Crystal, Space group, Case, Method, Conduction band minimum below the vacuum level [eV], measured
skippenite (Bi2Se2Te), R-3m, "sheet, 2 layers", PBEsol+D3, 4.9, -
As₂S₃, -, "neutral missing S atom (site 1 of 2) in a sheet, supercell of 30 atoms", GGA-PBE, 4.1, -
wurtzite SnC, -, "(101̄0)-oriented surface, hydrogen-terminated film, 9.2 Å thick", GGA-PBEsol, 2.6, -
InTe, R3m, "sheet, 1 layer", r²SCAN+rVV10, 3.8, -
matlockite (PbFCl), P4/nmm, "(100) surface, 10.2 Å film", GGA-PBEsol, 3.0, -
ordered GeTe₀.₂₅Se₀.₇₅, -, atomically thin sheet, LDA, 3.5, -
low cristobalite (SiO₂), -, "(1 0 0)-oriented surface, film thickness 10.2 Å", PBE+D3, 5.0, SiO2 (phase not stated): electron affinity 0.9 eV
NaZnSb, "P4/nmm, tetragonal", "(1 0 0)-oriented surface, film thickness 4.4 Å", r²SCAN, 2.7, -